## TiNb (P-3m1), 4 + 4 superlattice
r²SCAN results
density of states within about 0.4 eV of the Fermi energy: 1.284 states/eV per atom

## tetragonal SrLi₂O₂ (#141)
RPA@r2SCAN results
E_f: -2.24 eV/atom

## cubic barium tin oxide (#221)
RPA@r2SCAN results
E_f: -2.53 eV/atom

## orthorhombic MgAlGaSe₄ (#16), superlattice, 3/3 stacking
r²SCAN results
remark: doubtful
hole effective mass (harmonic mean over directions): 0.958 mₑ